According to DFT-r2SCAN, AlNi4Y [F-43m] has a unscreened plasma energy of free electrons of 3.36 eV, a lowest plasmon of 14.77 eV, a plasmonic quality −ε1/ε2 at 633 nm of 0.54, a sunlight absorbed by an opaque piece of 38 %, a daylight through a 10 nm film of 33 % and a mean interband ε2 from 800 to 2500 nm of 54.
At the r2SCAN shifted to the HSE06 gap level, CaMoO3(SeO3) [P-1] shows a refractive index at 589 nm (at 27° from c) of 2.08, a refractive index at 589 nm (at 33° from a) of 2.12 and a refractive index at 589 nm (at 9° from b) of 2.24.
According to DFT-r2SCAN, potassium pentachloronitrosylruthenate (K2RuONCl5) [Pnma] has a mean Bader basin volume (K) of 22.5 Å³, a mean Bader basin volume (Ru) of 12.5 Å³, a mean Bader basin volume (O) of 14.8 Å³, a mean Bader basin volume (N) of 11.1 Å³ and a mean Bader basin volume (Cl) of 31.3 Å³.
At the r2SCAN+U+rVV10 shifted to the HSE06 gap level, Na3MnIn3Br8 [R-3m] shows a refractive index at 589 nm (across c) of 2.05 and a refractive index at 589 nm (along c) of 2.15.